DFT results

r2SCAN+rVV10 predicts that pyrite-type nickel disulfide (Pa-3, No. 205) has a total magnetic moment per atom of 0.00 μ_B/atom.

r2SCAN+rVV10 predicts that Mn3InGaAs4 (P21/m, No. 11) (remark: the magnetic order is undecided) has a total magnetic moment per atom of 1.19 μ_B/atom.

r²SCAN gives FeAl2Ge (Cmcm, No. 63) a total magnetic moment per atom of 0.00 μ_B/atom.

r2SCAN+rVV10 gives CuMoTe2S6 (P-1, No. 2) a total magnetic moment per atom of 0.00 μ_B/atom.

r2SCAN+U gives Cu2CdO4 (Fd-3m, No. 227) a total magnetic moment per atom of 0.57 μ_B/atom.

r²SCAN gives Nb7Ge (P4/mmm, No. 123) a total magnetic moment per atom of 0.00 μ_B/atom.

r²SCAN gives β-Nb2N (P-31m) a total magnetic moment per atom of 0.00 μ_B/atom.

HSE gives NaCuNi3O8 (R-3m, No. 166) a total magnetic moment per atom of 0.00 μ_B/atom.

r²SCAN predicts that Mo5Si2 (P1, No. 1) has a total magnetic moment per atom of 0.00 μ_B/atom.

r²SCAN predicts that Zn5O4 (Pmc21) has a total magnetic moment per atom of 0.00 μ_B/atom.

r²SCAN gives Hf2GeO6 (C2/c, No. 15) a total magnetic moment per atom of 0.00 μ_B/atom.

r²SCAN gives La2PdSiO6 (P212121, No. 19) a total magnetic moment per atom of 0.00 μ_B/atom.

r2SCAN+rVV10 gives Ti2SnO5 (Pnma, No. 62) a total magnetic moment per atom of 0.00 μ_B/atom.

HSE predicts that ferric titanate (Cc, No. 9) has a total magnetic moment per atom of 0.00 μ_B/atom.

r²SCAN predicts that SnGe2Sb (Imma, No. 74) has a total magnetic moment per atom of 0.00 μ_B/atom.

r2SCAN+rVV10 predicts that Ag5BiSeS3 (P4/mbm) has a total magnetic moment per atom of 0.00 μ_B/atom.